First-principles data

| crystal | system | method | remark | IR band intensity per simulation cell (electric field along the surface normal) [km/mol] |
|---|---|---|---|---|
| Si(100)-(2×1), with one OH and one H on each dimer, and every OH on the same side of the row | band of the symmetric Si-C stretch of CH3 bonded to Si (mixed with the symmetric Si-O stretch of O bonded to two Si; rock of CH3 bonded to Si; one mode per cell) at the reacting site after the step O-H* + SiMe3(NMe2) → O-SiMe3* + HNMe2, 1.2 nm² cell | rev-vdW-DF2 | not checked against measurements; the product may have lower forms | 1.3 |
| NH2/NH-terminated β-Si3N4(0001) (6.0 NH2 nm⁻², 6.0 NH nm⁻²) | band of the N-H stretch of weakly hydrogen-bonded NH bonded to two Si (2 modes per cell) at the reacting site before the step N-H* + SiH2I2 → N-SiH2I* + HI, lateral cell size 1.5 nm² | r²SCAN+rVV10 | not checked against measurements | 22 |